reduced-density amorphous InGaZnO$_4$ (ρ = 4.75 g cm⁻³), O atom (bonded to 2 In and 1 Ga; 2.86 Å from the defect) at an O vacancy holding one H (charge -1; as H on metal; the missing O was bonded to 2 In and 1 Ga; nearest metals Ga at 1.9 Å, In at 2.0 Å, In at 3.1 Å, Zn at 3.1 Å and In at 3.8 Å); HSE06 on r2SCAN geometries (remark: such values missed their lab check; a learned potential made the glass; it may ionize in a larger cell; metals trap two of the electrons, and in HSE06 such forms are almost never as stable as charge +1); ¹⁷O NMR quadrupolar coupling parameter C_Q 5.56 MHz